α-quartz silica (P3$_2$21), $\mathrm{N_{O}}$–$\mathrm{N_{O}}$ pair, charge +1, spin 1/2, about C1 symmetry, nucleus: O with 2 Si at 1.59 to 1.63 Å, 2.74 Å from the atom with the most spin by HSE06 -> smallest-magnitude principal value of the ¹⁷O hyperfine tensor -3.23 MHz, intermediate-magnitude principal value of the ¹⁷O hyperfine tensor -3.42 MHz, ¹⁷O principal hyperfine coupling constant (largest in magnitude) -9.87 MHz, core-polarization contribution to the ¹⁷O isotropic hyperfine coupling constant 1.51 MHz
ferroelectric orthorhombic hafnium oxide, $\mathrm{H_{i}}$, charge 0, spin 1/2, about C1 symmetry, nucleus: O with 4 Hf at 2.11 to 2.25 Å, 2.58 Å from the atom with the most spin by HSE06 (remark: this charge is never the stable one; the electron may be partly the host's own) -> smallest-magnitude principal value of the ¹⁷O hyperfine tensor -7.51 MHz, intermediate-magnitude principal value of the ¹⁷O hyperfine tensor -7.64 MHz, ¹⁷O principal hyperfine coupling constant (largest in magnitude) -18.3 MHz, core-polarization contribution to the ¹⁷O isotropic hyperfine coupling constant 2.08 MHz